Calculated properties

Within r²SCAN, Ba<sub>2</sub>Ga<sub>3</sub>Sn (Fmmm, #69) is found to have a theoretical density of 5.48 g cm⁻³, a ΔE vs. competing phases of -6 meV atom⁻¹, an E<sub>coh</sub> per atom of 3.29 eV per atom and a N(E<sub>F</sub>) of 0.29 per eV per atom. the (100) ZnCr<sub>5</sub>Se<sub>8</sub> surface (F-43m, #216) was studied in r²SCAN, where its surface energy σ equals 0.66 J m-2. AlHf4N3 (P63/mmc) was studied in r²SCAN, where its unscreened plasma frequency ω<sub>p</sub> from the r²SCAN functional equals 2.99 eV, its electrical resistivity of a square nanowire 8 nm wide at 300 K (r2SCAN) equals 64.5 μΩ-cm, its ρ<sub>ph</sub>(77 K) from Ziman's resistivity formula equals 5.69 μΩ-cm, its Drude relaxation time at 300 K (r2SCAN) equals 11.2 fs, its phonon-limited (1/ρ)(dρ/dT) at T = 300 K from r2SCAN equals 0.425 % per K and its resistivity ratio of the least conductive to the most conductive direction at the r2SCAN level equals 1.21. Within r2SCAN+U, NaCr3O8 (C2/m) is found to have an average volume per atom of 13.1 Å³/atom.